Crystal  Space group  System  Functional  Remark  Result  lab value
Sc  R3̄m  -  r2SCAN  -  mean density of states in a window of roughly ±0.2 eV centred on EF 1.796 states/eV per atom; average Fermi velocity 2.213 10⁵ m/s  -
GaCo₃Mn₃Si  P4mm  -  PBEsol  -  mean density of states in a window of roughly ±0.2 eV centred on EF 0.816 states/eV per atom; degree of spin polarisation around EF -6.91 %; highest spin moment of any atom 1.950 μB  -
Pt₂Se₃Te  P3m1  -2.4% biaxial (0001) strain at constant perpendicular cell length  vdW-DF-C09  -  mean density of states in a window of roughly ±0.2 eV centred on EF 0.550 states/eV per atom; E_strained − E_unstrained 13.40 meV/atom; mean in-plane normal stress in the tension-positive convention -4.250 GPa  -
Ni3Cu3Sn2  R-3m  -  PBEsol  -  mean density of states in a window of roughly ±0.2 eV centred on EF 0.459 states/eV per atom  -
NaSn2As2  R-3m  -  r2SCAN  -  mean density of states in a window of roughly ±0.2 eV centred on EF 0.289 states/eV per atom  -
Mo₂Hf₂CN₃  R3̄m  -  PBEsol  -  mean density of states in a window of roughly ±0.2 eV centred on EF 0.469 states/eV per atom  -
Nb₄AsP₃  C2  +3% strain along the [010] axis, no transverse cell relaxation  PBEsol  doubtful  mean density of states in a window of roughly ±0.2 eV centred on EF 0.143 states/eV per atom  -
Pb₂Ge₅C  P3m1  at the lattice parameters of Sn₂Ge₅C  PBEsol  -  mean density of states in a window of roughly ±0.2 eV centred on EF 0.290 states/eV per atom  -
Ru₃SmSi₂  P6/mmm  -  PBEsol  -  mean density of states in a window of roughly ±0.2 eV centred on EF 2.022 states/eV per atom; degree of spin polarisation around EF 61.70 %; highest spin moment of any atom 5.276 μB  -
Mo₂HfSe₆  P3̄m1  -  PBE  -  mean density of states in a window of roughly ±0.2 eV centred on EF 0.381 states/eV per atom  -
fluorite-type CoSi2  Fm-3m  -2.25% biaxial strain in the (110) plane, other dimensions held  revPBE  -  mean density of states in a window of roughly ±0.2 eV centred on EF 0.341 states/eV per atom; average Fermi velocity 7.401 10⁵ m/s; E_strained − E_unstrained 17.84 meV/atom; mean in-plane normal stress in the tension-positive convention -10.22 GPa  -
SnInMn₆C₂  P4/mmm  -  rSCAN  -  mean density of states in a window of roughly ±0.2 eV centred on EF 0.663 states/eV per atom; degree of spin polarisation around EF -40.26 %; highest spin moment of any atom 2.898 μB  -
Al₄NiRu  I4/mmm  ε_biax = -1% in the (001) plane  PBEsol  -  mean density of states in a window of roughly ±0.2 eV centred on EF 0.460 states/eV per atom; E_strained − E_unstrained 2.728 meV/atom; mean in-plane normal stress in the tension-positive convention -2.752 GPa  -
Al₃P₂As  P3̄m1  +3% biaxial (0001) strain at constant perpendicular cell length  PBEsol  -  mean density of states in a window of roughly ±0.2 eV centred on EF 0.349 states/eV per atom; E_strained − E_unstrained 20.46 meV/atom; mean in-plane normal stress in the tension-positive convention 6.143 GPa  -
MoP  P-6m2  +1.2% biaxial strain in the (0001) plane  r2SCAN  -  mean density of states in a window of roughly ±0.2 eV centred on EF 0.404 states/eV per atom; average Fermi velocity 6.022 10⁵ m/s; E_strained − E_unstrained 4.940 meV/atom; mean in-plane normal stress in the tension-positive convention 4.661 GPa  -
NbSeTe  -  2D slab, biaxially strained in plane by -2%  PBE  -  mean density of states in a window of roughly ±0.2 eV centred on EF 0.981 states/eV per atom  -
CdI2-type IrTe₂  -  -  PBE+D3(BJ)  -  mean density of states in a window of roughly ±0.2 eV centred on EF 0.569 states/eV per atom; average Fermi velocity 6.113 10⁵ m/s; relative energy (pyrite phase = 0) -3.310 meV/atom  -
InCuAsCl  -  2D slab  RPBE  doubtful  mean density of states in a window of roughly ±0.2 eV centred on EF 0.524 states/eV per atom  -
Ni₃Co₃FeMn  P4̄m2  -  PBEsol  -  mean density of states in a window of roughly ±0.2 eV centred on EF 1.137 states/eV per atom; degree of spin polarisation around EF -19.09 %; highest spin moment of any atom 2.765 μB  -
CrFeBSb  Pmn21  -  r2SCAN  -  mean density of states in a window of roughly ±0.2 eV centred on EF 0.400 states/eV per atom; degree of spin polarisation around EF 6.14 %; highest spin moment of any atom 2.617 μB  -
BiTe  Fm3̄m  -  AM05  -  mean density of states in a window of roughly ±0.2 eV centred on EF 0.784 states/eV per atom  -
Co5Pd  R32  -3% uniaxial strain along [1-100], other dimensions held  PBEsol  -  mean density of states in a window of roughly ±0.2 eV centred on EF 0.869 states/eV per atom; degree of spin polarisation around EF -66.54 %; highest spin moment of any atom 1.675 μB; longitudinal stress in uniaxial tension (+) or compression (−) -12.87 GPa  -
B2 MgAg  Pm-3m  -  r2SCAN  -  mean density of states in a window of roughly ±0.2 eV centred on EF 0.268 states/eV per atom; average Fermi velocity 13.27 10⁵ m/s; direction-averaged Drude plasma frequency 8.644 eV; (ρλ)_avg over directions 9.215 10⁻¹⁶ Ω m²  -
TiPBr  -  2D slab, uniaxially strained in-plane by -3%, normal to a shortest lattice vector  PBEsol  -  mean density of states in a window of roughly ±0.2 eV centred on EF 0.203 states/eV per atom; E_strained − E_unstrained 13.37 meV/atom; uniaxial stress as force per unit width (positive for tension) -5.326 N/m  -
Sb  Fm3̄m  -  r2SCAN+D4  -  mean density of states in a window of roughly ±0.2 eV centred on EF 0.671 states/eV per atom; average Fermi velocity 14.43 10⁵ m/s  -
Sr  Im3̄m  -  PBE  -  mean density of states in a window of roughly ±0.2 eV centred on EF 1.142 states/eV per atom  -
NbZrPb₂O₆  Fm3̄m  -  revPBE  -  mean density of states in a window of roughly ±0.2 eV centred on EF 0.343 states/eV per atom  -
Pt₂Ni₃PdSi₂  Pm  -  PBE  -  mean density of states in a window of roughly ±0.2 eV centred on EF 0.498 states/eV per atom  -
GeHgSTe  P4/mmm  -  RPBE  -  mean density of states in a window of roughly ±0.2 eV centred on EF 0.248 states/eV per atom  -
Nb  -  -  PBEsol  -  mean density of states in a window of roughly ±0.2 eV centred on EF 1.468 states/eV per atom; average Fermi velocity 5.773 10⁵ m/s; Voigt–Reuss–Hill shear modulus 29.89 GPa; E_VRH 85.05 GPa; second-order elastic constant C11 264.7 GPa; second-order elastic constant C12 143.1 GPa  shear modulus = 36.94 GPa (298 K), Young's modulus = 100 GPa (bcc), C11 = 247 GPa (bcc), C12 = 134.5 GPa (bcc)
InPN₂  P3m1  at the lattice parameters of InBN₂  rSCAN  -  mean density of states in a window of roughly ±0.2 eV centred on EF 0.374 states/eV per atom; average Fermi velocity 3.438 10⁵ m/s  -
NiAs-type NiTe  -  ε_biax = +1% in the (0001) plane  PBEsol  -  mean density of states in a window of roughly ±0.2 eV centred on EF 0.614 states/eV per atom; average Fermi velocity 4.867 10⁵ m/s; E_strained − E_unstrained 2.295 meV/atom; mean in-plane normal stress in the tension-positive convention 1.992 GPa  -